- TiN(100)-supported Ni_3 cluster (bare support), unreacted with the surface: r2SCAN+rVV10 (remark: this method missed its lab check) energy of the heaped or upright form less the flat-lying form 0.32 eV
- Ta cluster with 4 atoms on a free-standing MoS2 single layer containing V_S at one in 16 top S sites, unreacted with the surface: HSE06+D3(BJ)//r2SCAN+rVV10 (remark: the same calculation in r2SCAN+rVV10 missed its lab check; rests on an intact structure that is metastable against reacting with the surface; the flat form isn't level) energy of the heaped or upright form less the flat-lying form 1.14 eV
- a 6-atom Ag cluster on Si(100)-(2×1), with one H on each dimer atom, unreacted with the surface: r2SCAN+rVV10 (remark: this method missed its lab check; rests on an intact structure that is metastable against reacting with the surface; the flat form isn't level) energy of the heaped or upright form less the flat-lying form -0.18 eV